Calculations on the (100) Mg$_2$HfO$_4$ surface (space group C2/m) (5.3 Å film) with r2SCAN+rVV10 yield an ionization energy of 6.39 eV.
Calculations on an atomically thin sheet of SnInS$_2$Br (space group P2$_1$/m) (1 layer) with SCAN yield an ionization energy of 6.44 eV.
With optB86b-vdW, we obtain for the (110) hafnium germanate surface (space group I4$_1$/amd) (11.8 Å film) an ionization energy of 7.96 eV.
With TM, we obtain for the (111) vacancy-ordered double perovskite rubidium hafnium chloride surface (11.7 Å film) an ionization energy of 6.99 eV.